Simulation summary

1. Ru-Ir compound Ru2Ir3 (C2/c): r2SCAN shear modulus 162 GPa, Young's modulus 423 GPa
2. Sc7As2Te2(010) surface (Imm2): r2SCAN (remark: on the Sc side of (010), next to Sc, at a higher saddle than the lowest, with the bond at 1.22 Å) transition-state energy for splitting H2O in r2SCAN -0.951 eV
3. NiSi16N31(02-21) surface (R3): r2SCAN (remark: may be polar) surface energy 2.13 J/m²
4. ScMoSi (scandium molybdenum silicide) (P-62m): r2SCAN (remark: the magnetic order is undecided) largest atomic moment 0.56 μB, magnetisation 0.17 T, size of the spin polarisation at Fermi level 27 %, lead of parallel spins over the best other order 3 meV per magnetic atom
5. BeCdSn2As4 (beryllium cadmium tin arsenide) (I-42m): r2SCAN+rVV10 elongation of the equilibrium shape 1, flatness of the equilibrium shape 1.067, share of the equilibrium shape on its main form of face 47 %, mean surface energy of the equilibrium shape 0.84 J/m², formation energy of a 5 nm particle -0.045 eV per atom, sphericity of the equilibrium shape 0.96
6. In-Bi compound In2Bi (P6_3/mmc): LDA net magnetic moment 0.00 μB per atom
7. Ce-Rh-Be compound Ce2Rh6Be (Fm-3m): r2SCAN bulk modulus 179 GPa
8. AgZnInTe3 (silver zinc indium telluride) (C222_1), carriers: holes: HSE06 with spin-orbit coupling where it matters, at 300 K density-of-states mass of the holes in HSE06 0.46 mₑ
9. YAgSb2 (yttrium silver antimonide) (P4/nmm): r2SCAN volume 24.6 Å³ per atom
10. cubic BaMoO3, no spin: r2SCAN density 7.09 g/cm³, cohesive energy 5.86 eV/atom, states at Fermi level 0.378 per eV per atom [expt.: BaMoO3 (cubic perovskite, Pm-3m): density 7.08 g/cm³ (theoretical density)]
11. RbScO2 (rubidium scandium oxide) (R-3m), (0001) facet: r2SCAN+rVV10 surface energy 0.80 J/m²
12. DyCu3S3 (dysprosium copper sulfide) (R-3): r2SCAN bulk modulus 85 GPa
13. betaII-lithium zinc silicate: a calculation of effective masses (r2SCAN on HSE06's structure, without spin-orbit coupling) density-of-states mass of the electrons 0.46 mₑ, density-of-states mass of the holes 6.60 mₑ, mean hole mass 4.68 mₑ, electrons' least distance to the next band, among the states near their edge 2.59 eV, electron mass in the lightest direction 0.41 mₑ, electron mass in the heaviest direction 0.52 mₑ
14. DyRhH2 (dysprosium rhodium hydride) (P4/mmm): r2SCAN formation energy -0.69 eV per atom
15. SrSn2P2 (strontium tin phosphide) (R-3m), (0001) facet: the study of adsorption in HSE06 (starting from r2SCAN+rVV10's structures) (remark: at this coverage) adsorption energy of H by HSE06 1.19 eV
16. Sr16SnV7O32 (strontium tin vanadium oxide) (C2/m): HSEsol formation energy -2.94 eV per atom
17. La-Al compound La2Al7 (P-3m1), (11-21) facet: r2SCAN surface energy 1.01 J/m²
18. Cu2HgSiTe4 (I-42m): HSE06+D3 calculated least direct gap 1.01 eV, calculated band gap with spin-orbit coupling 0.72 eV, density 6.73 g/cm³, energy above competing phases -16 meV/atom [expt.: density 6.5416 g/cm³ (tetragonal, calculated from X-ray cell)]
19. ordered Hf0.5Ti0.5Rh (P4/mmm): r2SCAN volume 15.9 Å³ per atom
20. MnCo2Ga8 (I4/mmm): r2SCAN formation energy -0.17 eV per atom
21. Nb3O (niobium oxide) (R-3c): r2SCAN volume 14.9 Å³ per atom
22. SiSe (Cmc21): HSE06 volume 27.3 Å³ per atom
23. Er-Cu-Au compound ErCu4Au (F-43m), (100) facet: r2SCAN adsorption energy of whole H2O in r2SCAN -1.01 eV
24. Fe7Ti3O15 (iron titanium oxide) (Cc): HSE06 calculated least direct gap 1.27 eV